DFT results

crystal  symmetry  case  functional  remark  result
MoNbS3Se  Pm, monoclinic  -  r2SCAN+D3(BJ)  -  lattice parameter along the a axis 5.704 Å; b 3.294 Å; lattice parameter c 6.392 Å; calculated density 5.279 g/cm³; mean nearest-neighbor separation 2.440 Å; ∠(a, c) of the conventional cell 107.6 degrees
Co2NbSb2Sc(110) surface  Pmn21, orthorhombic  11.3 Å thick film  r2SCAN+rVV10  -  E_surf 2.30 J m-2
AgPdSc  Cmcm, orthorhombic  neutral Sc monovacancy (V_Sc), 36-atom cell, chemical potentials of the pure elements  PET-OMAD-S (machine-learned potential)  -  defect formation enthalpy ΔHf 2.82 eV
TaV5Rh2  P-4m2  neutral Rh-on-V antisite (site 1 of 2), 32-atom cell  r²SCAN  -  density of states N(E) averaged over approximately EF ± 0.4 eV 0.917 states/eV per atom
AgAu5Zn4  P4/mmm, tetragonal  substitutional Mg on the Zn site (Mg_Zn) (8-fold site), 1 of 16 replaced  GGA-PBEsol  -  density of states N(E) averaged over approximately EF ± 0.4 eV 0.246 states/eV per atom
FeMn4Ti5  P4/mmm, tetragonal  -  r²SCAN  doubtful  density of states N(E) averaged over approximately EF ± 0.2 eV 0.786 states/eV per atom; spin polarisation in the vicinity of the Fermi level -70.04 %; max. atomic spin moment ms 1.952 Bohr magnetons
ordered In0.8Al0.2P0.8As0.2(100) surface  I-4m2, tetragonal  8.3 Å thick film  r²SCAN  -  E_surf 0.72 J m-2
ordered Ga0.125Al0.875As0.5Sb0.5  R3m, rhombohedral  neutral antisite Ga on the Al sublattice (Ga_Al) (site 6 of 7), 48-atom cell, chemical potentials of the pure elements  HSE  doubtful: it includes the strain energy of another functional's geometry  defect formation enthalpy ΔHf 0.08 eV
CoFe8  I4/mmm, tetragonal  -  SevenNet-0 (machine-learned potential)  -  c11 103.0 GPa; c12 104.3 GPa; c13 62.90 GPa; c33 74.42 GPa; c44 97.58 GPa
ordered SrSn0.75Si0.25  Pmm2, orthorhombic  -  LDA  -  density of states N(E) averaged over approximately EF ± 0.4 eV 0.438 states/eV per atom
I2NbSe2  C2/m, monoclinic  -  r2SCAN+D3(BJ)  -  calculated Eg 1.17 eV
Pb3SSeTe(010) surface  P21/m, monoclinic  8.7 Å thick film  HSE  -  calculated Eg 1.71 eV
AsCsP2Zn4  P4/mmm, tetragonal  neutral P monovacancy (V_P), 32-atom cell, chemical potentials of the pure elements  PET-OMat-S (machine-learned potential)  -  defect formation enthalpy ΔHf 1.83 eV
Cs2F5Mo  P4/mmm, tetragonal  neutral F monovacancy (V_F) (5-fold site), 32-atom cell, chemical potentials of the pure elements  r²SCAN  -  defect formation enthalpy ΔHf 5.63 eV
MgZr2Au3  -  (101) film, about 12 Å thick ({301} on the underlying tetragonal axes)  r²SCAN  -  density of states N(E) averaged over approximately EF ± 0.2 eV 0.785 states/eV per atom
strontium nitride hydride (Sr2NH)  P-3m1, trigonal  -  GGA-PBEsol  -  highest Γ-point phonon frequency of the simulation cell 708.5 cm^-1
Br5Fr4Rb(100) surface  Immm, orthorhombic  10.2 Å thick film  PET-MAD-S 1.6+D3(BJ) (machine-learned potential)  -  E_surf 0.19 J m-2
BiIrSb  P-1, triclinic  neutral antisite Ir on the Sb sublattice (Ir_Sb), 36-atom cell, chemical potentials of the pure elements  LDA  doubtful: it includes the strain energy of another functional's geometry  defect formation enthalpy ΔHf 3.80 eV
AlAs6In5  R3, rhombohedral  neutral As monovacancy (V_As) (site 4 of 4), 48-atom cell, chemical potentials of the pure elements  HSE  doubtful: it includes the strain energy of another functional's geometry  defect formation enthalpy ΔHf 3.12 eV
ordered Nb0.75Ta0.25CoSi  Pmm2, orthorhombic  -  HSE  -  net spin moment 0.68 μB per atom
AsBa2GaP  Pmmn, orthorhombic  neutral As self-interstitial (As_i), 30-atom cell, chemical potentials of the pure elements  LDA  doubtful: it includes the strain energy of another functional's geometry  defect formation enthalpy ΔHf -0.06 eV
AgK2S4V(010) surface  Fddd, orthorhombic  12.8 Å thick film  GGA-PBEsol  -  IP 4.79 eV
monoclinic lanthanum orthovanadate  -  substitutional Cd on the vanadium site (Cd_V), 1 of 4 replaced  r²SCAN  -  net magnetic moment of the simulation cell (spin only) 3 Bohr magnetons; max. atomic spin moment ms 0.843 Bohr magnetons
Hf5MoN6(10-10) surface  P-62m, hexagonal  13.8 Å thick film  rev-vdW-DF2  doubtful: it includes the strain energy of another functional's geometry  E_surf 2.87 J m-2